Calculated properties

At the HISS level, F_O in a-InGaZnO4 (cooling rate 270 K/ps) (O site, original bond lengths Ga–O 1.83 Å, Zn–O 2.02 Å, In–O 2.14 and 2.21 Å, E_F at the CBM, referenced to ½F2 and ½O2) (remark: a learned potential made the glass; not checked against measurements; one site in one model) shows a defect formation energy E^f[X^q] for q = +1 of 0.30 eV.

At the r²SCAN+rVV10 level, thiophene adsorbed on bare monoclinic HfO2(-111) (molecularly adsorbed at 0.76 per nm²) shows a shortest bond from adsorbate S to surface Hf of 3.07 Å, a largest adsorption-induced change in S-C bond length of 0.018 Å and a largest C-C bond length change, adsorbed minus free molecule of 0.011 Å.

At the r²SCAN+rVV10 level, the reaction O-H* + O-TaCl4* → (O)2TaCl3* + HCl (later ligand exchange; following O-H* + TaCl5 → O-TaCl4* + HCl; the grafted Ta is bonded to one O and one OH of the surface) on amorphous SiO2 with 4.1 OH per nm² (1.45 nm² cell) (remark: this method missed its lab check on barriers; a higher saddle may lie on the way; one patch of a glass that a learned potential made; the saddle may be that of another motion) shows an activation energy E_a of 0.49 eV, a barrier for the back reaction of the adsorbed products of 0.06 eV and an E_a,overall incl. desorption (largest energy increase from any state to a later one) of 0.90 eV.

At the r2SCAN level, interstitial F in a non-crystalline In-Ga-Zn mixed oxide (In:Ga:Zn = 2:3:1 by moles of metal) (charge -1, as a fluoride ion, with F bonded to Ga at 2.06 Å, In at 2.16 Å, Ga at 2.27 Å) (remark: a learned potential made the glass) shows a highest local vibrational mode frequency of the defect (harmonic, frozen host) of 402 cm⁻¹ and a Bader charge on that F atom of -0.81 e.

According to rev-vdW-DF2//r²SCAN+rVV10, the reaction Mo(MeCp)(CO)2(NO) → O* + C8H7MoNO2* (Mo(MeCp)(CO)2(NO) = dicarbonyl(methylcyclopentadienyl)(nitrosyl)molybdenum) at a full inhibitor layer of acetylacetone (enol) (bound by Hacac → C5H7O2* + ½ H2; 3.3 per nm²) on Mo(110) (clean surface) (A = 1.54 nm² per cell) (remark: not checked against measurements; a higher saddle may lie on the way; the inhibitors move aside, over an unknown barrier) has a TS energy relative to separated reactants of 1.95 eV, an activation energy from the adsorbed state of 2.49 eV and a ΔE‡ shift of the TS level by the inhibitor (inhibited − uninhibited, best site on each) of 8.10 eV.

At the harmonic transition-state theory on RPBE//rev-vdW-DF2 level, the surface reaction CH3C(C)C(CH2)CH2_ads → CH2CCH2_ads + CH3CC_ads on RuAl(100), Al termination shows a log10(k_1/s⁻¹), forward step, T = 200 °C of -1.2, a log10(k_1/s⁻¹), forward step, T = 300 °C of 1.3, a log10(k_1/s⁻¹), forward step, T = 400 °C of 3.2 and a log10 of the reverse rate coefficient in s⁻¹ per surface site at 300 °C, for unit coverages of the reacting species of 1.0.

At the r2SCAN level, C on N's site in beta-Si3N4 (space group P63/m) (on the N site with 3 Si neighbours at a mean 1.73 Å, net spin 1 μB at charge 0 and 0 μB at charge -1, in a metastable form at charge -1) (remark: such barriers missed their lab check, and real ones can be far lower) shows a classical barrier to electron trapping by the defect in charge state 0, from configuration-coordinate curves of 1.46 eV, a Marcus-theory energy barrier to electron capture, initial charge 0 of 1.56 eV and a nonradiative hole capture barrier in the Marcus approximation, charge state -1 before capture of 0.38 eV.

According to PBEsol ΔSCF on r²SCAN+rVV10 geometries, a Ru atom (bonded to 7 C, and to 2 Ru of the surface) of intact adsorbed tricarbonyl(1,3-cyclohexadiene)ruthenium on bare Ru(0001) slab (adsorbed at a surface density of 0.99 × 10¹⁴ per cm²) (remark: its lab check passed, but had no case like this; at best metastable, as a reacted form is lower; less sure for a transition metal in a compound) has a Ru 3d5/2 core-level binding energy (CLBE, Fermi-level reference, aligned to one measured peak) of 280.50 eV and a ΔBE(Ru 3d5/2) vs. the substrate peak of 0.51 eV.

According to HSE06-D3(BJ)//r²SCAN+rVV10 with a CCSD(T) cluster correction, the etch step (*Si)2(*SiF)Si• + CHF3(g) → (*Si)2(*SiF)SiF + CHF2(g) (the dangling bond taking F from CHF3) on Si(100)-(2×1):F with one F on each dimer atom (surface area of 1.18 nm² per cell) (remark: not checked against measurements) has an E_ads before reaction (negative = bound) of -0.22 eV, a net reaction energy including product desorption, relative to the separated reactants of -0.21 eV, a reaction energy with products still adsorbed, relative to the separated reactants of -0.45 eV and an energy change on desorption of the gaseous product of 0.24 eV.